Calculated properties

Crystal	Space group	System	Theory	Remark	Defect formation energy [eV]
Ba3Sc2TaO9	No. 164	neutral Sc vacancy, 30 atoms per supercell, pure elements as reference	PBEsol	-	14.55
Sc4P3Te	P63/mmc	neutral Sc vacancy (3-fold site), 48-atom cell, from the pure elements	PBEsol	doubtful	4.14
Ba2MgAg3Sn4	No. 115	neutral antisite Mg on the Ag sublattice (5-fold site), 30 atoms per supercell, pure elements as reference	PBEsol	-	0.01
α-UOF4	-	neutral O vacancy, 36 atoms per supercell, pure elements as reference	r²SCAN	doubtful: it includes the strain energy of another functional's geometry	0.66
Hf3ZrS6Se2	No. 6	neutral Hf vacancy (site 3 of 3), 24 atoms per supercell, pure elements as reference	rVV10	-	6.35
RuPtAl2	P4/mmm	neutral Al-on-Ru antisite, 32-atom cell, from the pure elements	WC	doubtful: it includes the strain energy of another functional's geometry	2.10
TaW7	No. 166	neutral W vacancy (site 3 of 3), supercell of 32 atoms, under tungsten-rich conditions	r2SCAN+SOC	doubtful: it includes the strain energy of another functional's geometry	4.38
GeSi8C3	Pmm2	neutral Si vacancy (site 2 of 5), 48-atom cell, from the pure elements	TM	doubtful: it includes the strain energy of another functional's geometry	1.05